DFT results

Formula & Space group & System & Functional & Result \\
\hline
orthorhombic Nb$_{4}$O$_{5}$ & Cmmm, orthorhombic & (010) slab & r²SCAN & non-dissociative CH$_{4}$ adsorption energy with the r2SCAN functional -0.20 eV \\
Co8Pt & Cmcm & (110) surface & r²SCAN+rVV10 & work function Φ 4.98 eV \\
MgCdGe2As4 & I-4 & - & DD-r²SCANH with spin-orbit coupling & smallest vertical gap relative to the band gap E$_{g}$, both from DD-r2SCANH 0.00 eV \\
monoclinic aluminum niobate & - & neutral missing O atom, in the oxygen-rich limit & r²SCAN & formation enthalpy 6.15 eV \\